HSE06 ΔSCF on r²SCAN geometries predicts that a Ga atom (with a share of the trapped electrons; neighbours O at 1.85, 1.88 and 1.97 Å; nearest metal Ga at 2.65 Å; 1.42 Å from the defect) at an O vacancy (charge 0; the missing O was bonded to 2 Ga and 1 Zn; nearest metals Ga at 1.4 Å, Ga at 1.5 Å, Zn at 2.1 Å, Zn at 3.1 Å and Ga at 3.1 Å) in amorphous gallium zinc oxide with an atomic Ga:Zn ratio of 2:1 (remark: not checked against measurements; a learned potential made the glass) has a ΔBE(Ga 2p) relative to the Ga mean in the defect-free film of -0.42 eV.